Simulation summary

1. monoclinic Hf3C2N [C2/m]: DFT (r2SCAN) minimum distance from Hf to its nearest neighbors 2.273 Å, longest center-to-vertex distance in the Hf coordination polyhedron 2.324 Å